Simulation summary

When tetragonal LaRuSn (P4/nmm, No. 129) is calculated with PBEsol (remark: without LO-TO splitting), the top zone-centre optical mode is 207 1/cm.

When tetragonal Sr₂Se₃ (I4₁md, No. 109) (at 4 GPa) is calculated with PBEsol (remark: without LO-TO splitting), the top zone-centre optical mode is 228 1/cm.